Computed values

At the r2SCAN level, Mg5AgIn (P4/mmm) shows an elastic constant (C11) of 78.8 GPa, an elastic constant (C12) of 22.8 GPa, an elastic constant (C13) of 35.5 GPa, an elastic constant (C33) of 64.3 GPa, an elastic constant (C44) of 27.8 GPa and an elastic constant (C66) of 25.2 GPa.
According to r2SCAN, Ca$_{2}$Rh$_{4}$Sn$_{3}$Ge (P$\bar{4}$m2) has an elastic constant (C11) of 132 GPa, an elastic constant (C12) of 90.4 GPa, an elastic constant (C13) of 99.7 GPa, an elastic constant (C33) of 143 GPa, an elastic constant (C44) of 24.8 GPa and an elastic constant (C66) of 34.8 GPa.
According to r2SCAN, Y$_{2}$Ag$_{3}$AuAl$_{4}$ (P$\bar{4}$m2) has an elastic constant (C11) of 138 GPa, an elastic constant (C12) of 62.2 GPa, an elastic constant (C13) of 83.6 GPa, an elastic constant (C33) of 124 GPa, an elastic constant (C44) of 42.4 GPa and an elastic constant (C66) of 37.2 GPa.
According to r2SCAN, Al$_{5}$C$_{3}$N (P6$_{3}$/mmc) has an elastic constant (C11) of 350 GPa, an elastic constant (C12) of 129 GPa, an elastic constant (C13) of 80.5 GPa, an elastic constant (C33) of 344 GPa and an elastic constant (C44) of 131 GPa.
According to r2SCAN, Sc6SbAs2Te3 (C2/m) has an elastic constant (C44) of 69.8 GPa, an elastic constant (C55) of 41.9 GPa, an elastic constant (C66) of 38.0 GPa, an elastic constant (C15) of 12.1 GPa, an elastic constant (C25) of -6.4 GPa and an elastic constant (C35) of -4.9 GPa.
According to r2SCAN, Co$_{4}$NiAl$_{5}$ (P4/mmm) has an elastic constant (C11) of 293 GPa, an elastic constant (C12) of 127 GPa, an elastic constant (C13) of 124 GPa, an elastic constant (C33) of 278 GPa, an elastic constant (C44) of 154 GPa and an elastic constant (C66) of 153 GPa.
At the r2SCAN level, Sr$_{3}$Pd$_{2}$O$_{6}$ (C2/c) shows an elastic constant (C44) of 54.6 GPa, an elastic constant (C55) of 65.8 GPa, an elastic constant (C66) of 51.1 GPa, an elastic constant (C15) of 11.1 GPa, an elastic constant (C25) of 0.6 GPa and an elastic constant (C35) of -1.9 GPa.
According to r²SCAN+rVV10, CsBiGeS$_{4}$ (P2$_{1}$/c) has an elastic constant (C11) of 54.3 GPa, an elastic constant (C12) of 6.4 GPa, an elastic constant (C13) of 9.2 GPa, an elastic constant (C22) of 47.8 GPa, an elastic constant (C23) of 7.1 GPa and an elastic constant (C33) of 42.0 GPa.